With r²SCAN, we obtain for InAlTe3 (No. 9) a shear modulus of 14 GPa and a Young's modulus of 36 GPa.
Calculations on arsenopyrite-type RuSbTe (No. 14) with r2SCAN+rVV10 yield a shear modulus of 80 GPa and a Young's modulus of 196 GPa.
Calculations on Fe3Ni4Ga (No. 139) with r²SCAN yield a shear modulus of 77 GPa and a Young's modulus of 204 GPa.
Calculations on HgC3N2H6Cl2 (No. 70) with r2SCAN+rVV10 yield a shear modulus of 11 GPa and a Young's modulus of 27 GPa.
With r2SCAN+rVV10, we obtain for NaTl(SO4)2 (No. 12) a shear modulus of 24 GPa and a Young's modulus of 60 GPa.
Calculations on Fe3GaSi2 (No. 191) with r²SCAN yield a shear modulus of 98 GPa and a Young's modulus of 241 GPa.
Calculations on Er2FeSi2 (No. 12) with r²SCAN yield a shear modulus of 72 GPa and a Young's modulus of 175 GPa.
With r2SCAN+rVV10, we obtain for Sc5NS4 (Immm) a shear modulus of 75 GPa and a Young's modulus of 186 GPa.
With r2SCAN+rVV10, we obtain for Ba19Ga9N9 (C2/m) a shear modulus of 9 GPa and a Young's modulus of 25 GPa.
With r2SCAN+rVV10, we obtain for Ti3Te2 (I4/mmm) a shear modulus of 33 GPa and a Young's modulus of 82 GPa.
Calculations on Co6Ni5 (No. 2) with r²SCAN yield a shear modulus of 96 GPa and a Young's modulus of 252 GPa.
With r2SCAN+rVV10, we obtain for YAl3Ge3 (No. 148) a shear modulus of 44 GPa and a Young's modulus of 109 GPa.
Calculations on KHC5O4S2 (No. 14) with r²SCAN yield a shear modulus of 6 GPa and a Young's modulus of 16 GPa.
With r²SCAN, we obtain for Pt2InSb (No. 187) a shear modulus of 46 GPa and a Young's modulus of 125 GPa.
Calculations on Mn2NbS6 (No. 12) with r2SCAN+rVV10 yield a shear modulus of 22 GPa and a Young's modulus of 56 GPa.
Calculations on ordered InSb0.5P0.5 (No. 115) with r2SCAN+rVV10 yield a shear modulus of 27 GPa and a Young's modulus of 69 GPa.
Calculations on LiNiSbO4 (No. 91) with r2SCAN+U yield a shear modulus of 64 GPa and a Young's modulus of 161 GPa.
With r2SCAN+rVV10, we obtain for ordered GaSb0.5P0.5 (No. 115) a shear modulus of 43 GPa and a Young's modulus of 108 GPa.
With r²SCAN, we obtain for Sc3MgIn4 (No. 123) a shear modulus of 42 GPa and a Young's modulus of 104 GPa.
Calculations on MAX-phase Nb2GeC with PBEsol yield a shear modulus of 103 GPa and a Young's modulus of 265 GPa.
With r2SCAN+U+rVV10, we obtain for Mg4FeO5 (No. 12) a shear modulus of 91 GPa and a Young's modulus of 231 GPa.
Calculations on Ti8C2N (No. 12) with r²SCAN yield a shear modulus of 90 GPa and a Young's modulus of 228 GPa.
With r2SCAN+rVV10, we obtain for HfMoSb4 (Cm) a shear modulus of 70 GPa and a Young's modulus of 170 GPa.
Calculations on Sr7Mn6O19 (No. 12) with r²SCAN yield a shear modulus of 61 GPa and a Young's modulus of 157 GPa.
Calculations on Ba3H5I (No. 160) with r2SCAN+rVV10 yield a shear modulus of 15 GPa and a Young's modulus of 39 GPa.
With r²SCAN, we obtain for Ti4SiN2 (No. 63) a shear modulus of 118 GPa and a Young's modulus of 298 GPa.
Calculations on crednerite CuMnO2 with r2SCAN+rVV10 yield a shear modulus of 45 GPa and a Young's modulus of 122 GPa.
Calculations on Ba2PdSi (No. 160) with r2SCAN+rVV10 yield a shear modulus of 6 GPa and a Young's modulus of 16 GPa.
Calculations on NpRu2Zn (No. 123) with r²SCAN yield a shear modulus of 61 GPa and a Young's modulus of 165 GPa.
Calculations on Mn5GeSi2 (No. 63) with r2SCAN+rVV10 yield a shear modulus of 83 GPa and a Young's modulus of 210 GPa.
With r²SCAN, we obtain for Nd2OsSi2 (No. 12) a shear modulus of 54 GPa and a Young's modulus of 135 GPa.
With LDA, we obtain for Mg6Cu2In (No. 71) a shear modulus of 25 GPa and a Young's modulus of 66 GPa.